{"compound": "Fe2PtNi9", "space_group": "Cmmm", "method": "TPSS", "D(E) averaged from about 0.4 eV below to about 0.4 eV above E_F [states/eV per atom]": 1.008, "degree of spin polarisation around E_F [%]": -54.74, "highest spin moment of any atom [μB]": 2.874}
{"compound": "monoclinic PtPd2Li2SN8", "space_group": "C2/m, no. 12", "system": "+0.75% [010]/[001] shear strain", "method": "r²SCAN", "D(E) averaged from about 0.4 eV below to about 0.4 eV above E_F [states/eV per atom]": 0.545}
{"compound": "trigonal Sn6Cu5Au", "space_group": "P-3m1, no. 164", "system": "-1.5% [0001] uniaxial strain", "method": "AM05", "D(E) averaged from about 0.4 eV below to about 0.4 eV above E_F [states/eV per atom]": 0.320, "E_strained − E_unstrained [meV per atom]": 2.079, "uniaxial stress σ (positive in tension) [GPa]": -2.282}
{"compound": "trigonal Ti4HfSe10", "space_group": "P-3m1, no. 164", "method": "SCAN", "D(E) averaged from about 0.4 eV below to about 0.4 eV above E_F [states/eV per atom]": 0.226}
{"compound": "Ba2La2MnO6", "space_group": "I4/mmm", "method": "r²SCAN", "remark": "doubtful", "D(E) averaged from about 0.4 eV below to about 0.4 eV above E_F [states/eV per atom]": 0.130, "degree of spin polarisation around E_F [%]": 24.75}
{"compound": "TaW2MoS8", "space_group": "P3m1", "system": "+1.5% uniaxial strain along [1-100]", "method": "LDA", "D(E) averaged from about 0.4 eV below to about 0.4 eV above E_F [states/eV per atom]": 0.166}
{"compound": "Li6CoMnN4", "space_group": "I222", "method": "PBEsol", "remark": "doubtful", "D(E) averaged from about 0.4 eV below to about 0.4 eV above E_F [states/eV per atom]": 0.399}
{"compound": "hexagonal Ti3C2Ge", "space_group": "P6_3/mmc, no. 194", "system": "biaxially strained by -0.8% in the (0001) plane", "method": "PBEsol", "remark": "doubtful: the average over energy may be far from the value at the Fermi level itself, and can even change the other way", "D(E) averaged from about 0.4 eV below to about 0.4 eV above E_F [states/eV per atom]": 0.309}